- orthorhombic NiPtSiP2Se [Pca2_1]: r²SCAN+rVV10 calculated density 7.58 g/cm³, formation energy with respect to competing phases 96 meV per atom, cohesive energy 4.84 eV/atom
- NiSi2 [Fm-3m], temperature: 1200: PET-MAD, by classical dynamics mean CLTE, 300 K to 1200 K (MD, universal potential) 15.8 ppm/K